Computed values

Task: estimate the r²SCAN result for Cu2O2Sr [I41/amd] (+1.5% axial strain in the [110] direction).
Answer: directionally averaged hole effective mass (harmonic mean) 0.805 m_e, ΔE vs. the undeformed cell 0.570 meV per atom and uniaxial normal stress (compression negative) 0.854 GPa